{"formula": "Sr2ZrPdO6", "sg": "Fm-3m", "xc": "HSE06", "energy of formation [eV per atom]": -2.43}
{"formula": "L12 TaIr3", "sg": "Pm-3m", "case": "at 2 GPa", "xc": "rSCAN", "density of states within about 0.2 eV of the Fermi level [states/eV per atom]": 0.312, "mean Fermi velocity [10⁵ m/s]": 6.672}